Formula & Symmetry & Functional & Result \\
\hline
Sr2Pt8P & Amm2, No. 38 & r²SCAN & mass per unit volume 14.33 g/cc; ΔE vs. competing phases -38 meV per atom; cohesive energy per atom 5.56 eV atom⁻¹; electronic density of states at the Fermi level N(EF) 0.40 per eV per atom \\
Ni34Zr3O40 & I4/mmm, No. 139 & r2SCAN+U & mass per unit volume 6.46 g/cc; ΔE vs. competing phases 87 meV per atom \\
TiAg2 & P4/nmm, No. 129 & r²SCAN & mass per unit volume 8.49 g/cc; ΔE vs. competing phases 12 meV per atom; cohesive energy per atom 3.49 eV atom⁻¹; electronic density of states at the Fermi level N(EF) 0.53 per eV per atom \\
K3LaTe2O9 & P63/mmc & r²SCAN & mass per unit volume 4.51 g/cc; ΔE vs. competing phases -29 meV per atom; cohesive energy per atom 4.38 eV atom⁻¹ \\
MgSb4Se7 & P-3m1 & r2SCAN+rVV10 & mass per unit volume 5.62 g/cc; ΔE vs. competing phases 23 meV per atom; cohesive energy per atom 3.11 eV atom⁻¹ \\
MnNi6Ge & P4/mmm, No. 123 & r²SCAN & mass per unit volume 8.95 g/cc; ΔE vs. competing phases 18 meV per atom; cohesive energy per atom 4.57 eV atom⁻¹; electronic density of states at the Fermi level N(EF) 0.53 per eV per atom \\
Ti5Sn2 & C2/m, No. 12 & r²SCAN & mass per unit volume 6.20 g/cc; ΔE vs. competing phases 32 meV per atom; cohesive energy per atom 4.61 eV atom⁻¹; electronic density of states at the Fermi level N(EF) 0.73 per eV per atom \\
RbCaZrF7 & Cmcm, No. 63 & r²SCAN & mass per unit volume 3.55 g/cc; ΔE vs. competing phases -1 meV per atom; cohesive energy per atom 5.43 eV atom⁻¹ \\
Ti4TaC4 & I4/m, No. 87 & r²SCAN & mass per unit volume 6.78 g/cc; ΔE vs. competing phases 55 meV per atom; cohesive energy per atom 7.25 eV atom⁻¹; electronic density of states at the Fermi level N(EF) 0.43 per eV per atom \\
xenotime ErPO4 & - & r²SCAN & mass per unit volume 6.24 g/cc; ΔE vs. competing phases -183 meV per atom \\
Cu6CdFe2Sn3S12 & I-4 & r²SCAN & mass per unit volume 4.61 g/cc; ΔE vs. competing phases 24 meV per atom; cohesive energy per atom 3.76 eV atom⁻¹ \\
Ca2LaAgF8 & I4/mmm, No. 139 & r²SCAN & mass per unit volume 4.53 g/cc; ΔE vs. competing phases 38 meV per atom; cohesive energy per atom 5.28 eV atom⁻¹ \\
Ti4ON & P2/m & r²SCAN & mass per unit volume 5.03 g/cc; ΔE vs. competing phases 16 meV per atom; cohesive energy per atom 6.10 eV atom⁻¹; electronic density of states at the Fermi level N(EF) 0.45 per eV per atom \\
Sr2Pd7ZnP3 & I-4m2 & r²SCAN & mass per unit volume 7.88 g/cc; ΔE vs. competing phases 15 meV per atom; cohesive energy per atom 4.19 eV atom⁻¹; electronic density of states at the Fermi level N(EF) 0.39 per eV per atom \\
Ba4Ga2O7 & P21/c, No. 14 & r²SCAN & mass per unit volume 5.85 g/cc; ΔE vs. competing phases -41 meV per atom; cohesive energy per atom 5.25 eV atom⁻¹ \\
Na2Mg2(SO4)3 & C2/c, No. 15 & r²SCAN & mass per unit volume 2.68 g/cc; ΔE vs. competing phases 0 meV per atom; cohesive energy per atom 4.63 eV atom⁻¹ \\
BaCuTe2 & P21/c, No. 14 & r²SCAN & mass per unit volume 6.26 g/cc; ΔE vs. competing phases 95 meV per atom; cohesive energy per atom 3.63 eV atom⁻¹; electronic density of states at the Fermi level N(EF) 0.11 per eV per atom \\
La6CoHg2 & Amm2, No. 38 & r²SCAN & mass per unit volume 7.98 g/cc; ΔE vs. competing phases 40 meV per atom; cohesive energy per atom 3.53 eV atom⁻¹; electronic density of states at the Fermi level N(EF) 0.74 per eV per atom \\
K2Ca2Ge2O7 & P-31m & r²SCAN & mass per unit volume 3.66 g/cc; ΔE vs. competing phases 2 meV per atom; cohesive energy per atom 4.98 eV atom⁻¹ \\
La9In3C2 & P4/mmm, No. 123 & r²SCAN & mass per unit volume 6.35 g/cc; ΔE vs. competing phases 32 meV per atom; cohesive energy per atom 4.58 eV atom⁻¹; electronic density of states at the Fermi level N(EF) 0.69 per eV per atom \\
Sr4Se3 & R-3m & GGA-PBEsol & mass per unit volume 4.16 g/cc; ΔE vs. competing phases 42 meV per atom; electronic density of states at the Fermi level N(EF) 0.32 per eV per atom \\
Mg5VO6 & C2/m, No. 12 & r2SCAN+U & mass per unit volume 3.93 g/cc; ΔE vs. competing phases 10 meV per atom \\
ZrTi2O & Cmmm & r²SCAN & mass per unit volume 5.69 g/cc; ΔE vs. competing phases -29 meV per atom; cohesive energy per atom 6.03 eV atom⁻¹; electronic density of states at the Fermi level N(EF) 0.57 per eV per atom \\
CrTiO3(OH) & Pmc21, No. 26 & r2SCAN+U & mass per unit volume 4.04 g/cc; ΔE vs. competing phases 15 meV per atom \\